Computed values

[r2SCAN on r2SCAN+rVV10 geometries] freestanding (111)-oriented HfO2 thin film 3 cation layers thick, cut from the ferroelectric orthorhombic Pca2_1 phase, polar axis c, with 4 × (O replaced by 2 F) on each face per 45 Å² cell (remark: not checked against measurements): bulk energy difference ΔE, parent phase minus monoclinic (P21/c) phase = 61.7 meV per cation
[PBEsol on HSE06 geometries] α-quartz SiO2 (P3221), Mg on Si's site next to interstitial K, charge 0, spin 1/2, about C1 symmetry, nucleus: K with 9 O at 2.43 to 3.07 Å and 1 Mg at 2.78 Å, part of the defect, 4.28 Å from the atom with the most spin (remark: HSE06, which gave the structure, may spread the hole too far): CQ(³⁹K) = -2.82 MHz, Voronoi spin population of the atom = 0.007 electrons